Simulation summary

molybdenum diselenide, two-dimensional (2D) nanosheet / PBE / E<sub>vac</sub> − E<sub>CBM</sub>: 3.88 eV
hexagonal TaNbCo<sub>4</sub> in #187 / PET-OMat-S (machine-learned potential) / elastic stiffness coefficient c<sub>44</sub>: 76.29 GPa
rhombohedral GaAlP<sub>2</sub> in #160, uniaxial [1-100] strain of -1.5% / PBE / unit-cell parameter a: 3.854 Å / cell parameter along the c axis: 19.11 Å / calculated density: 3.182 g/cm3 / ⟨d<sub>NN</sub>⟩: 2.369 Å / minimum first-shell coordination distance d<sub>min</sub> of Al: 2.367 Å / longest Al bond length in the first coordination shell: 2.381 Å
indium monotelluride, two-dimensional (2D) nanosheet / LDA / E<sub>vac</sub> − E<sub>CBM</sub>: 3.95 eV
HfSn3O8 in Pmmm, +4.5% biaxial strain in the (010) plane, other dimensions held / PBEsol (remark: doubtful) / relative permittivity ε<sub>r</sub> (electronic contribution, averaged over directions): 5.213 / static refractive index n(0) averaged over directions: 2.283
tetragonal Ba<sub>2</sub>ZrTiO<sub>6</sub> in #99 / r2SCAN / average volume per atom: 14.0 A^3/atom
WSiC2 in P3m1, +2.25% biaxial strain in the (0001) plane, other dimensions held / PBEsol / ⟨d<sub>NN</sub>⟩: 1.960 Å / minimum first-shell coordination distance d<sub>min</sub> of C: 1.915 Å / longest C bond length in the first coordination shell: 2.110 Å
orthorhombic Ag<sub>3</sub>LiS<sub>2</sub> in #72 / PBE0@PBE / calculated energy band gap: 3.08 eV
tetragonal CoPt<sub>2</sub>Ni<sub>3</sub>Si<sub>6</sub> in #99, +1% biaxial strain in (001), no Poisson relaxation / PW91 / density of states within about 0.4 eV of the Fermi energy: 0.281 states/eV per atom
tetragonal HfZr<sub>3</sub>O<sub>8</sub> in #111, (001) in-plane biaxial strain of +2% / PBEsol / average volume per atom: 11.4 A^3/atom
CdZnSi2O6 in R3, +1.5% biaxial strain in the (0001) plane / PET-OMat-S (machine-learned potential) / E<sub>strain</sub>: 6.608 meV per atom / ⟨σ<sub>∥</sub>⟩ (tension positive): 6.420 GPa
C15 ZrZn2 in Fd-3m, -2% uniaxial strain along [001] / PBEsol / density of states within about 0.2 eV of the Fermi energy: 1.213 states/eV per atom / E<sub>strain</sub>: 3.703 meV per atom
trigonal Ru<sub>3</sub>Ir in #164, (11-20) in-plane biaxial strain of -1% / r2SCAN / density of states within about 0.2 eV of the Fermi energy: 0.780 states/eV per atom / E<sub>strain</sub>: 6.651 meV per atom / ⟨σ<sub>∥</sub>⟩ (tension positive): -7.607 GPa
trigonal Al<sub>2</sub>PAs in #156 / PET-MAD-S 1.6 (machine-learned potential) / average volume per atom: 21.7 A^3/atom
WSeTe, sheet, +0.5% uniaxial strain along a shortest lattice vector / r2SCAN / E<sub>strain</sub>: 0.279 meV per atom / 2D uniaxial stress σ (positive in tension): 0.521 N/m
trigonal NbSi<sub>4</sub>C<sub>5</sub> in #156 / PET-OMAD-S (machine-learned potential) / softest optical mode frequency at q = 0 (negative if unstable): 66.92 cm-1
orthorhombic MnFe<sub>2</sub>Pt<sub>3</sub>Ni<sub>6</sub> in #25, +1.5% shear deformation between [001] and [100] / SevenNet-l3i5 (machine-learned potential) / E<sub>strain</sub>: 0.737 meV per atom / shearing stress: 1.276 GPa
Zr<sub>2</sub>MoTiSe<sub>8</sub>, two-dimensional (2D) nanosheet / PBE / magnetic moment: 0.05 Bohr magnetons per atom
MgTe in Fm-3m / PBE+D3 / elastic stiffness coefficient c<sub>11</sub>: 105.4 GPa
orthorhombic La<sub>4</sub>CoZnO<sub>8</sub> in #65 / PBE+U / magnetic moment: 0.00 Bohr magnetons per atom
orthorhombic InAgO in #67, under an applied pressure of 6 GPa / PBEsol / average volume per atom: 16.3 A^3/atom
monoclinic Hg<sub>2</sub>MgZn<sub>3</sub>Se<sub>6</sub> in #8 / PBEsol / electron band mass: 0.06 mₑ
orthorhombic AlBAs<sub>2</sub> in #25 / rev-vdW-DF2 / calculated density: 3.584 g/cm3 / ⟨d<sub>NN</sub>⟩: 2.071 Å / unit-cell parameter a: 3.672 Å / cell parameter along the c axis: 6.641 Å / average As-site bond length (first coordination sphere): 2.024 Å
orthorhombic Ti<sub>2</sub>GaAl in #65 / PET-OMat-S (machine-learned potential) / softest optical mode frequency at q = 0 (negative if unstable): 128.7 cm-1